ordered As₂Se₁.₅Te₁.₅ (space group No. 8), (100) in-plane biaxial strain of -3%, no out-of-plane cell relaxation; r²SCAN+D3(BJ); ⟨dNN⟩ 2.680 Å; shortest Se–neighbor distance in the first coordination shell 2.524 Å; longest Se bond length in the first coordination shell 2.874 Å
CdTiO₃ (space group No. 161), in the MgTiO₃ lattice; DFT (r2SCAN); ⟨dNN⟩ 1.900 Å; average nearest-neighbor distance at the 6-coordinate Cd site 2.288 Å
Cs₂AsCl₅ (space group No. 107), in the Fr₂AsCl₅ lattice; DFT (r2SCAN); ⟨dNN⟩ 2.726 Å; average nearest-neighbor distance at the 10-coordinate Cs site 3.727 Å
La₃In₂Ga (space group No. 164), +1.5% [11-20] uniaxial strain, lateral dimensions fixed; DFT (r2SCAN); ⟨dNN⟩ 3.342 Å; shortest Ga–neighbor distance in the first coordination shell 3.331 Å; longest Ga bond length in the first coordination shell 3.384 Å
WTiNb₂C₄ (space group No. 25), in the WTiMo₂C₄ lattice; DFT (r2SCAN); ⟨dNN⟩ 2.186 Å; average nearest-neighbor distance at the 6-coordinate Nb site 2.215 Å
WTiSi (space group No. 59), in the WMoSi lattice; DFT (r2SCAN); ⟨dNN⟩ 2.503 Å; average nearest-neighbor distance at the 7-coordinate Ti site 2.673 Å
LiIrTe₂ (space group No. 164), applied [11-20]–[1-100] shear of +4.5%; DFT (r2SCAN); ⟨dNN⟩ 2.736 Å; shortest Li–neighbor distance in the first coordination shell 2.913 Å; longest Li bond length in the first coordination shell 3.018 Å
YNiAuZn (space group No. 160), (0001) in-plane biaxial strain of +2.25%, no out-of-plane cell relaxation; DFT (r2SCAN); ⟨dNN⟩ 2.642 Å; shortest Ni–neighbor distance in the first coordination shell 2.532 Å; longest Ni bond length in the first coordination shell 3.106 Å
BaZrAsPO8 (space group Cm), -2.4% biaxial strain in the (001) plane, other dimensions held; DFT (r2SCAN); ⟨dNN⟩ 1.730 Å; shortest Zr–neighbor distance in the first coordination shell 2.031 Å; longest Zr bond length in the first coordination shell 2.089 Å
RhZn (space group No. 221), in the RhAl lattice; DFT (r2SCAN); ⟨dNN⟩ 2.579 Å; average nearest-neighbor distance at the 8-coordinate Zn site 2.579 Å
SrAl₄S₇ (space group No. 15), +2% [010] uniaxial strain, lateral dimensions fixed; DFT (r2SCAN); ⟨dNN⟩ 2.298 Å; shortest Sr–neighbor distance in the first coordination shell 2.954 Å; longest Sr bond length in the first coordination shell 3.404 Å
PdC₂ (space group No. 205), in the PdN₂ lattice; DFT (r2SCAN); ⟨dNN⟩ 1.619 Å; mean first-shell distance at the C site 1.328 Å
In₆PSb₅ (space group No. 21), applied [100]–[010] shear of +6.75%; DFT (r2SCAN); ⟨dNN⟩ 2.723 Å; shortest P–neighbor distance in the first coordination shell 2.595 Å; longest P bond length in the first coordination shell 2.632 Å
CsNaCdSe2 (space group I-4m2), on the lattice of CsNaCdS2; DFT (PBEsol); ⟨dNN⟩ 2.900 Å; average nearest-neighbor distance at the 4-coordinate Se site 2.714 Å
Cr₂MoVN₄ (space group No. 156), (0001) in-plane biaxial strain of +2.4%, no out-of-plane cell relaxation; DFT (r2SCAN); ⟨dNN⟩ 2.085 Å; shortest N–neighbor distance in the first coordination shell 2.054 Å; longest N bond length in the first coordination shell 2.148 Å
MgCd₂S₃ (space group No. 71), applied [010]–[001] shear of +1.5%; DFT (r2SCAN); ⟨dNN⟩ 2.661 Å; shortest Mg–neighbor distance in the first coordination shell 2.632 Å; longest Mg bond length in the first coordination shell 2.692 Å